DFT results

Li at the Ti position in ZrTiTe4 (P2/m) (1 out of 4) was studied in SevenNet-0 (machine-learned potential) (remark: doubtful: it includes the strain energy of another functional's geometry), where its ΔE_sub equals 0.88 eV.
Cl substituting for Se (next to 1 Mg, 3 Pb and 2 Sn) in MgPb2SnSe4 (P-1) (1 in 16) was studied in DFT (LDA) (remark: doubtful: it includes the strain energy of another functional's geometry), where its ΔE_sub equals -0.25 eV.
V3Cr2Ru (P4/mmm) was studied in HISS, where its calculated energy gap equals 0.00 eV.
Within HSE12s, SnSi3O8 (P3m1) is found to have a calculated energy gap of 5.56 eV.
Within DFT (LDA), the (100) surface of Nb2Au (P4/nmm) (6.7 Å film) is found to have a density of states within about 0.2 eV of the Fermi energy of 1.117 states/eV per atom.
Within DFT-PBEsol, the (110) surface of ZrTi2Nb2N5 (I4mm) (t_film = 4.4 Å) is found to have a γ_surf of 1.45 J/m2.
Mn2Te3 (P6_3/mcm) was studied in DFT-HSE06, where its net magnetic moment μ equals 1.54 μ_B/atom.
Within DFT-HSE06, S at the Cl position in CsClF2 (C2/m) (1 out of 8) is found to have a ΔE_sub of 0.70 eV.